Computed values

MgO, substitutional Rh impurity at the Mg site (Rh_Mg), charge 0, spin 1/2, about D4h symmetry, nucleus: Rh with 6 O at 2.12 to 2.28 Å, part of the defect and with the most spin
functional: HSE
remark: transition-metal guests' couplings missed their lab check; the orbital term is left out, and may be large
isotropic ¹⁰³Rh hyperfine coupling a: 48.1 MHz
anisotropic ¹⁰³Rh hyperfine constant b (A∥ = a + 2b): -26.2 MHz

4H-SiC, Rh interstitial (Rh_i), 4H polytype, charge +1, spin 1, about C3v symmetry, nucleus: Rh with 6 Si at 2.17 to 2.58 Å and 6 C at 2.18 to 2.33 Å, part of the defect and with the most spin
functional: HSE
remark: transition-metal guests' couplings missed their lab check; the ground state is unsure; the orbital term is left out, and may be large
isotropic ¹⁰³Rh hyperfine coupling a: 47.4 MHz
anisotropic ¹⁰³Rh hyperfine constant b (A∥ = a + 2b): 0.47 MHz

GaN, substitutional Rh impurity at the Ga site (Rh_Ga), charge 0, spin 1, about C3v symmetry, nucleus: Rh with 4 N at 1.99 to 2.07 Å, part of the defect and with the most spin
functional: DD-PBE0 on HSE06 geometries
remark: transition-metal guests' couplings missed their lab check; the orbital term is left out, and may be large
isotropic ¹⁰³Rh hyperfine coupling a: 39.6 MHz
anisotropic ¹⁰³Rh hyperfine constant b (A∥ = a + 2b): 16.2 MHz

monoclinic ZrO2 [P21/c], Rh on Zr's site, charge +1, spin 1, about C1 symmetry, nucleus: Rh with 6 O at 1.82 to 2.14 Å, part of the defect and with the most spin
functional: HSE
remark: transition-metal guests' couplings missed their lab check; the orbital term is left out, and may be large
isotropic ¹⁰³Rh hyperfine coupling a: 38.2 MHz
anisotropic ¹⁰³Rh hyperfine constant b (A∥ = a + 2b): -10.7 MHz